First-principles data

AM05 gives LiNa2SbSe4 (I-4, tetragonal) an average ε∞ of 5.508 and a static refractive index n(0) averaged over directions of 2.347.

r²SCAN+D3(BJ)-ATM predicts that YLu3O8 (Cm) has an average ε∞ of 3.947 and a static refractive index n(0) averaged over directions of 1.987.

DFT (r2SCAN) predicts that AlGaHgTeS2Se (P1, triclinic) has an average ε∞ of 6.881 and a static refractive index n(0) averaged over directions of 2.623.

DFT (PBEsol) predicts that WTiNaKN4 (I-4, tetragonal) has an average ε∞ of 6.476, a static refractive index n(0) averaged over directions of 2.545 and a ne − no of 0.096.

DFT (PBEsol) predicts that TaKO3 (Pm-3m, cubic) ([001], [110] shear strain component = +1.2%) has an average ε∞ of 5.458 and a static refractive index n(0) averaged over directions of 2.336. Experimentally, unstrained TaKO3 (Pm-3m) has an electronic permittivity of 4.592. Experimentally, unstrained TaKO3 (cubic, Pm-3m) has a refractive index of 2.24 (single crystal, at 623 nm).

DFT (PBEsol) gives KSbO2 (C2/c, monoclinic) an average ε∞ of 3.886 and a static refractive index n(0) averaged over directions of 1.971.

HLE16 predicts that OsYNaH6 (F-43m, cubic) has an average ε∞ of 4.927, a static refractive index n(0) averaged over directions of 2.220 and a ne − no of 0.000.

DFT (r2SCAN) gives VZnAgS2O2 (C2, monoclinic) an average ε∞ of 5.486 and a static refractive index n(0) averaged over directions of 2.342.

PBEsol+D3(BJ) predicts that SiCN2 (Pmn2_1, orthorhombic) has an average ε∞ of 5.583 and a static refractive index n(0) averaged over directions of 2.363.

DFT (PBEsol) gives BaHN (I4mm, tetragonal) an average ε∞ of 5.124, a static refractive index n(0) averaged over directions of 2.264 and a ne − no of -0.112.

AM05 predicts that Ca2Mg2AsS2Cl (Imm2) has an average ε∞ of 6.058 and a static refractive index n(0) averaged over directions of 2.461.

DFT (PBEsol) predicts that Sn2AgYS4 (P2/m, monoclinic) (-1% [001] uniaxial strain) (remark: doubtful) has an average ε∞ of 13.55 and a static refractive index n(0) averaged over directions of 3.682.

DFT (r2SCAN) gives AuSrO2 (C2/m, monoclinic) an average ε∞ of 5.789 and a static refractive index n(0) averaged over directions of 2.406.

DFT (PBEsol) gives Sc3LuS3O4 (Amm2, orthorhombic) an average ε∞ of 7.892 and a static refractive index n(0) averaged over directions of 2.809.

DFT (r2SCAN) gives TeSe3O12 (P2, monoclinic) an average ε∞ of 4.459 and a static refractive index n(0) averaged over directions of 2.112.

r²SCAN+D4 gives CaSrRa2Br8 (C2/m, monoclinic) an average ε∞ of 3.132 and a static refractive index n(0) averaged over directions of 1.770.

DFT (r2SCAN) gives BeCN2 (I-42d, tetragonal) an average ε∞ of 3.510, a static refractive index n(0) averaged over directions of 1.873 and a ne − no of 0.489.

GAM gives TaHf2YO8 (I-4m2, tetragonal) an average ε∞ of 4.733, a static refractive index n(0) averaged over directions of 2.175 and a ne − no of 0.139.

DFT (PBEsol) gives Cd2MgTe3 (Cmc2_1, orthorhombic) (-2.25% [001] uniaxial strain) (remark: doubtful) an average ε∞ of 7.297 and a static refractive index n(0) averaged over directions of 2.701.

DFT-LDA gives CaAs2O6 (P-31m) an average ε∞ of 3.563, a static refractive index n(0) averaged over directions of 1.888 and a ne − no of -0.178. In the lab, CaAs2O6 (P-31m) shows a refractive index of 1.635 (at 589 nm, greatest principal value).

AK13 predicts that Lu2YBiO6 (R3) has an average ε∞ of 4.343, a static refractive index n(0) averaged over directions of 2.084 and a ne − no of -0.060.

AM05 predicts that ZrO2 (P42/nmc) (+3% shear strain between [100] and [001]) has an average ε∞ of 5.529 and a static refractive index n(0) averaged over directions of 2.351. Measurements on ZrO2 (tetragonal, P42/nmc) find a refractive index of 2.05 (film, visible region, approximate). Measurements on unstrained ZrO2 (tetragonal, P42/nmc) find an electronic permittivity of 4.9 (average over directions).

DFT (PBEsol) predicts that Sc3In3GaN7 (R3m) (+1% biaxial strain in the (0001) plane, other dimensions held) (remark: doubtful) has an average ε∞ of 10.40 and a static refractive index n(0) averaged over directions of 3.225.

DFT (PBEsol) gives SnZrCa2N4 (P2/m, monoclinic) (remark: doubtful) an average ε∞ of 8.826 and a static refractive index n(0) averaged over directions of 2.971.